We ran LC-ωPBE on Cs2ThIBr5 in #8 (remark: doubtful: it includes the strain energy of another functional's geometry) and found that its Cs2ThI6–Cs2ThBr6 mixing energy (P-3m1 endmembers as reference) is 2.567 meV atom⁻¹.